{"formula": "zirconium niobium titanium germanide ZrNbTiGe₂", "sg": "Cmmm, #65", "xc": "r2SCAN", "mean interatomic distance between niobium and its 6 nearest neighbouring atoms [Å]": 2.714}
{"formula": "Ta3NbAs2P2", "sg": "Cm", "xc": "r2SCAN", "mean interatomic distance between niobium and its 6 nearest neighbouring atoms [Å]": 2.579, "mean interatomic distance between tantalum and its 6 nearest neighbouring atoms [Å]": 2.578}